## Au8Zn2Sn [C2/m]
GGA-PBEsol results
N(E) within ~0.4 eV of EF: 0.268 states/eV per atom

## TiVO3 [R3c, rhombohedral], neutral v_Ti defect, 40-atom supercell
r²SCAN results
average nearest-neighbor outward relaxation at the defect site: 0.188 Å
maximum displacement of a host atom from its unrelaxed position: 0.217 Å

## Fe2CoPt [I-4m2], (100) surface, 5.4 Å film
HSE results
computed energy gap: 0.00 eV

## Zr2AuC [Cmcm, orthorhombic], (100)-oriented surface, film thickness 8.1 Å
HISS results
computed energy gap: 0.00 eV

## Mg8Si8SeO23 [Pm, monoclinic]
GGA-PBEsol results
computed HOMO-LUMO energy gap ΔEHL: 3.693 eV

## VCo2NiSi5 [P3m1], (11-20) surface, 5.6 Å film
r²SCAN+rVV10 results
remark: doubtful: the cells may differ in a second way, such as a distortion that only some of them made, so their differences needn't come from the stated change
N(E) within ~0.2 eV of EF: 0.588 states/eV per atom

## rutile VO2, (110)-oriented surface, film thickness 6.4 Å
r²SCAN results
specific surface energy: 0.30 J m⁻²

## Sc2SiSe [R-3m, rhombohedral], (11-20)-oriented surface, film thickness 3.8 Å
vdW-DF2 results
remark: doubtful: it includes the strain energy of another functional's geometry
specific surface energy: 0.98 J m⁻²